[r²SCAN] Y₂In₂Ga in C2/m: nearest neighbours (In–Ga) = 2.75 Å, nearest neighbours (Y–In) = 3.11 Å
[r²SCAN] NaGaSiO₄ in P6₃: nearest neighbours (Si–O) = 1.63 Å, nearest neighbours (Ga–O) = 1.83 Å, nearest neighbours (Na–O) = 2.30 Å
[r²SCAN] La4As2O4S5 in P1: nearest neighbours (As–S) = 2.22 Å, nearest neighbours (La–O) = 2.36 Å
[r²SCAN] ordered Pd₂Sn₀.₅Ge₀.₅ in Pnma: nearest neighbours (Pd–Ge) = 2.50 Å, nearest neighbours (Pd–Sn) = 2.60 Å
[r2SCAN+U+rVV10] MgFeCl₅ in C2/c: nearest neighbours (Fe–Cl) = 2.21 Å, nearest neighbours (Mg–Cl) = 2.41 Å
[r²SCAN] SrIr₂Ga₃ in Cmcm: nearest neighbours (Ir–Ga) = 2.48 Å, nearest neighbours (Sr–Ga) = 3.16 Å
[r²SCAN] Li₄RhH₅ in I4/mmm: nearest neighbours (Rh–H) = 1.75 Å, nearest neighbours (Li–H) = 1.88 Å
[r2SCAN+rVV10] HgSb₂ in I4₁/amd: nearest neighbours (Sb–Sb) = 2.99 Å, nearest neighbours (Hg–Sb) = 3.04 Å
[r²SCAN] LaRhPtGa₂ in P4/nmm: nearest neighbours (Rh–Ga) = 2.49 Å, nearest neighbours (Pt–Ga) = 2.51 Å, nearest neighbours (La–Rh) = 3.27 Å
[r²SCAN] Sc₂ZrAs in Cmcm: nearest neighbours (Sc–As) = 2.73 Å, nearest neighbours (Sc–Zr) = 2.91 Å
[r²SCAN] KC₃O₄N₅ in P2₁/c: nearest neighbours (O–N) = 1.22 Å, nearest neighbours (N–N) = 1.27 Å, nearest neighbours (C–N) = 1.34 Å, nearest neighbours (C–C) = 1.40 Å, nearest neighbours (K–O) = 2.71 Å
[r²SCAN] RbBa₂Bi₃O₉ in P3̄m1: nearest neighbours (Bi–O) = 2.15 Å, nearest neighbours (Ba–O) = 2.96 Å, nearest neighbours (Rb–O) = 3.05 Å